Computed values

According to HSE06 on r2SCAN+rVV10 geometries, an (100)-oriented 180° domain boundary in polar orthorhombic ZrO2, space group Pca2_1 (with the tetragonal pattern reversed and the polar layers in register, at +1% biaxial strain across the polar axis) (remark: not checked against measurements) has a wall energy of 343.1 mJ/m² and a barrier for the whole wall to move one step (with oxygen crossing the cation plane) of 21.1 mJ/m².
According to PBEsol, an (010)-oriented 180° domain boundary in polar orthorhombic Hf0.5Zr0.5O2, space group Pca2_1 (with the tetragonal pattern kept and the polar layers shifted by half a cell, cations ordered in planes that alternate along c, at +1% biaxial strain across the polar axis) (remark: not checked against measurements) has a wall energy of 293.7 mJ/m², a barrier for the whole wall to move one step (with oxygen staying in its cation tetrahedron) of 53.5 mJ/m² and a change in polarization across the wall (with oxygen staying in its cation tetrahedron) of 101.8 μC/cm².
At the HSE06 on r2SCAN+rVV10 geometries level, an (100)-oriented 180° domain boundary in polar orthorhombic HfO2, space group Pca2_1 (with the tetragonal pattern kept and the polar layers shifted by half a cell, strained across the polar axis by 0% along a and -1.5% along b) (remark: not checked against measurements) shows a wall energy of 428 mJ/m².
According to r2SCAN, the 180° domain wall on (10-10) in wurtzite AlN (the zigzag inversion boundary IDB*, at +1% biaxial strain across the polar axis) (remark: not checked against measurements) has a wall energy of 233.3 mJ/m², a barrier for the whole wall to move one step of 482.3 mJ/m² and a change in polarization across the wall of 260.1 μC/cm².